Calculated properties

1. orthorhombic HgSrSiSe4 (No. 40): r2SCAN meta-GGA magnetic moment 0.0 μB per atom
2. monoclinic HfCu2Se3 (No. 9): r2SCAN meta-GGA magnetic moment 0.0 μB per atom
3. orthorhombic Zr6AlN4 (No. 63): r2SCAN meta-GGA magnetic moment 0.0 μB per atom
4. orthorhombic SnAg2Se2S (No. 36): HSE06+D3 magnetic moment 0.0 μB per atom